Computed values

r2SCAN+rVV10 run on TaWS4 [Pmma] finished: calculated band gap E_g = 0.00 eV
r2SCAN run on ZnHgSeTe [C2] finished: calculated band gap E_g = 0.41 eV
HSE06+D3(BJ) run on Ti2TeSe6 [C2/m], two-dimensional crystal, number of layers: 2 finished: calculated band gap E_g = 0.65 eV
HSE06 run on K3LaF6(010) surface [C2/m], film thickness 10.0 Å finished: calculated band gap E_g = 7.08 eV
PBEsol run on ScInCr2O8 [P-3m1] finished: calculated band gap E_g = 1.44 eV
HSE06 run on MgLa3Al(001) surface [Cmcm], film thickness 10.9 Å finished: calculated band gap E_g = 0.00 eV
vdW-DF2 run on CrP4(001) surface [C2/c], film thickness 10.6 Å finished: calculated band gap E_g = 0.00 eV
HISS run on PbGe2Br6 [C2/m], two-dimensional crystal, 1L finished: calculated band gap E_g = 3.52 eV
HSE12s+SOC run on SrScP, slab cut parallel to the (100) plane, approximately 10 Å thick, indexed in the ordered unit cell, with Sn on the outermost Sc sites finished: calculated band gap E_g = 0.00 eV
LDA run on Co2PdNi [P-6m2] finished: calculated band gap E_g = 0.00 eV
HSE03 run on In4AlP4As(100) surface [I-4m2], film thickness 6.2 Å finished: calculated band gap E_g = 0.73 eV
vdW-DF-cx run on 1T-TaS2 finished: calculated band gap E_g = 0.00 eV
MS-PBEl run on Rh2Cu2Zn3(0001) surface [R-3m], film thickness 6.0 Å finished: calculated band gap E_g = 0.00 eV
HSE06 run on SrHfP2(11-20) surface [R3m], film thickness 7.6 Å finished: calculated band gap E_g = 0.86 eV
TASK run on SrTeF6(100) surface [C2/m], film thickness 13.4 Å finished: calculated band gap E_g = 5.74 eV
EV93 run on Pt2Zn4AlSi(11-20) surface [P-6m2], film thickness 8.4 Å finished: calculated band gap E_g = 0.00 eV